Simulation summary

When ordered Cd0.5Zn0.5O(11-20) (R3m, #160) (film 3.4 angstroms in thickness) is calculated with PBEsol+D3 (remark: doubtful: it includes the strain energy of another functional's geometry), the E_surf is 0.97 J/m2.
When the (11-20) surface of nickeline (NiAs) (P63/mmc) (5.5 Å film) is calculated with SevenNet-0 (machine-learned potential), the E_surf is 0.88 J/m2.
When the (10-10) surface plane of breithauptite (nickel antimonide) (film 13.6 angstroms in thickness) is calculated with r²SCAN (remark: doubtful: it includes the strain energy of another functional's geometry), the E_surf is 0.89 J/m2.
We ran PBE+D3(BJ) on ordered Ge0.5Si0.5O2(001) (P2_1/c, #14) (film 9.4 angstroms in thickness) (remark: doubtful: it includes the strain energy of another functional's geometry) and found that its E_surf is 2.12 J/m2.
We ran rev-vdW-DF2 on NbWGe2Si2(010) (Cm, #8) (film 8.2 angstroms in thickness) (remark: doubtful: it includes the strain energy of another functional's geometry) and found that its E_surf is 2.36 J/m2.
When Hg3In(100) (Pmmn, #59) (film 5.7 angstroms in thickness) is calculated with GGA-PBEsol (remark: doubtful: it includes the strain energy of another functional's geometry), the E_surf is 0.35 J/m2.
When GeSb2Se2Te2(10-11) (R-3m, #166) (film 7.1 angstroms in thickness) is calculated with r²SCAN, the E_surf is 0.14 J/m2.
We ran PBE+D3 on corundum-type gallium(III) oxide(10-11) (film 4.2 angstroms in thickness) (remark: doubtful: it includes the strain energy of another functional's geometry) and found that its E_surf is 1.43 J/m2.
When ordered CdS0.5Se0.5(110) (P4/mmm, #123) (film 5.5 angstroms in thickness) is calculated with MACE-MPA-0 (machine-learned potential), the E_surf is 0.21 J/m2.
We ran GGA-PBEsol on ordered PbS0.5Se0.5(110) (P4/mmm, #123) (film 12.0 angstroms in thickness) and found that its E_surf is 0.24 J/m2.
When Fe2PtPd(110) (Pmmm, #47) (film 8.7 angstroms in thickness) is calculated with GGA-PBE (remark: doubtful: it includes the strain energy of another functional's geometry), the E_surf is 1.68 J/m2.
We ran PET-MAD-S 1.6 (machine-learned potential) on B1 zirconium nitride(110) (film 8.1 angstroms in thickness) and found that its E_surf is 2.81 J/m2.